Simulation summary

- Sb6S3Se2Te4 (Cm): HSEsol calculated direct band gap 0.610 eV
- La5Ga4Al (P4/mmm): MACE-MPA-0 (machine-learned potential) formation energy per atom -0.54 eV per atom
- MnFeCo20Ni2 (Amm2): BEEF-vdW density of electronic states g(E) within roughly 0.4 eV on either side of the Fermi level 1.110 states/eV per atom, spin polarization ratio near the Fermi energy -39.08 %, largest single-site spin moment (m_max) 2.255 μ_B
- In9Y2Mg (P4/mmm), point defect v_Y^0, 24-atom cell: DFT-HSE06 density of electronic states g(E) within roughly 0.4 eV on either side of the Fermi level 0.404 states/eV per atom
- gamma-indium monoselenide (R3m): rVV10 calculated energy of the lowest unoccupied state relative to the highest occupied state 0.037 eV
- Cu2Ag3Co (C2/m), (100) face, 12.3 Å film: DFT-PBEsol average distance from each atom to its closest neighbor 2.555 angstrom, height difference between the highest and lowest nuclei in the film 10.98 angstrom, minimum distance between any two atoms 2.452 angstrom
- Cs2PoBr6 (Fm-3m), point defect v_Po^0, 36-atom cell: DFT-r2SCAN average outward displacement of the defect's nearest neighbors -0.171 angstrom, largest displacement of a host atom 0.171 angstrom
- WMo3SSe7 (P3m1), V substituting for Mo (site 1 of 3), 1 in 12: r2SCAN+rVV10 (remark: doubtful: it includes the strain energy of another functional's geometry) ΔE_sub -0.01 eV
- CdSr2PAs (Cmc21): PET-MAD-S 1.6+D3(BJ) (machine-learned potential) (remark: without LO-TO splitting) maximum zone-center phonon frequency (no LO-TO splitting) 261 cm-1
- ordered In0.6Ga0.4P (Imm2), (010) face, 10.1 Å film: HSEsol EA 3.76 eV
- VNb4C5, (110)-oriented slab, about 9 Å thick ({321} on the underlying cubic axes), with Mo for the outermost Nb: DFT-HSE06 density of electronic states g(E) within roughly 0.2 eV on either side of the Fermi level 0.322 states/eV per atom
- Cu3NiPt2 (C2/m), (110) face, 10.1 Å film: DFT-PBEsol density of electronic states g(E) within roughly 0.2 eV on either side of the Fermi level 0.856 states/eV per atom
- rock salt gallium telluride, (001) face, 8.7 Å film: PET-MAD-S 1.6 (machine-learned potential) surface energy per unit area 0.32 J m⁻²
- AuTe2Cl (Cm), (010) surface, 6.0 Å film: DFT-PBEsol (remark: doubtful) density of electronic states g(E) within roughly 0.2 eV on either side of the Fermi level 0.362 states/eV per atom
- CdBaOPo (P63mc), (11-20) face, 11.1 Å film: DFT-r2SCAN surface energy per unit area 0.32 J m⁻²
- Pd2Al (Pnma), (100) surface, 10.8 Å film: v2-sregTM work function 4.33 eV
- MnLiNaBr2Cl2 (Pm): DFT-PBEsol formation energy per atom -1.42 eV per atom
- MgGaAlSe2TeS (P1): MS2 (remark: doubtful: it includes the strain energy of another functional's geometry) formation energy per atom -0.90 eV per atom
- Na2AgPO4 (I-42m), (100) surface, 12.1 Å film: SevenNet-0 (machine-learned potential) surface energy per unit area 0.63 J m⁻²
- SnSi2Ge3 (P63mc), point defect v_Si^0 (site 2 of 2), 36-atom cell: SCAN0 (remark: doubtful: the moment doesn't fit the electron count, so bands are partly filled on this k-mesh) M_tot per cell 1 μ_B, largest single-site spin moment (m_max) 0.097 μ_B
- ordered BaTe0.5Se0.5 (P4/mmm): MS-PBEl excess enthalpy over a mechanical mixture of Pm-3m BaTe and Pm-3m BaSe 31.96 meV/atom
- Mg4Pt2InAl (P-6m2), (11-20) surface, 9.0 Å film: DFT-PBEsol surface energy per unit area 1.09 J m⁻²
- VFeMnGeN (Fmmm): DFT-PBEsol (remark: doubtful) formation energy per atom -0.51 eV per atom
- Zr6SnBi2 (P-62m), (10-10) surface, 20.0 Å film: SOGGA (remark: doubtful: it includes the strain energy of another functional's geometry) surface energy per unit area 1.54 J m⁻²